compound	space group	case	theory	remark	result	experiment
ordered SnS₀.₂₅Se₀.₇₅	Pmmm	-	r²SCAN	-	volume 26.5 Å³/atom	-
Y₂AgP₂O	C2/m	-	AM05	-	calculated band gap 0.00 eV	-
In₄Bi₃N	P4̄3m	-	HSE06	-	calculated band gap 0.00 eV	-
MoNi₂	Fd3̄m	-	RPA@r²SCAN	-	formation energy 0.01 eV/atom	-
LiCuHfBr₆	R3	+1.5% shear strain between [1-100] and [0001]	r²SCAN+D3(BJ)	-	mean distance to the nearest neighbour 2.477 Å; shortest distance from Hf to its first shell of neighbours 2.544 Å; longest distance from Hf to its first shell of neighbours 2.704 Å	-
TaTiNb₄Si₄	P4/m	+1% biaxial strain in the (001) plane	HSE03	-	calculated band gap 0.00 eV	-
Rb₃OI	Pm3̄m	-	LDA	-	calculated band gap 0.31 eV	-
Al₂SeSCl₂	P1̄	-	PET-OMAD-S+D3(BJ) (machine-learned potential)	doubtful: it relaxed to a cell whose proportions differ from the given one's by over 8%	volume 23.0 Å³/atom	-
Zr₄PdAu	I422	on the lattice of Zr4PdCu	HSE06	without LO-TO splitting	highest zone-center phonon 251 cm-1	-
Rh₇Al	Fm3̄m	-	r²SCAN	-	formation energy -0.28 eV/atom	-
Cs2La2ZnCdS6	Amm2	-	PET-OMat-S+D3(BJ) (machine-learned potential)	-	bulk modulus 25 GPa	-
TiPtNiZn	F222	-	LDA	doubtful: the average over energy may be far from the value at the Fermi level itself, and can even change the other way	density of states within about 0.4 eV of the Fermi level 0.681 states/eV per atom	-
RbKCdS₂	I4̄m2	-	HSE06	-	volume 31.5 Å³/atom	-
NbRuPtCu	Pmmm	-	GGA-PBEsol	-	volume 14.2 Å³/atom	-
silicon(IV) oxide	C222₁	-	r²SCAN+D4	-	calculated band gap 6.39 eV	SiO2 (phase not stated): band gap 9.0 eV (indirect)
ZrIrNiSi2	I-4m2	on the lattice of ZrCoNiSi2	HISS	-	lowest optical phonon at the zone centre (negative if imaginary) 156.1 cm⁻¹	-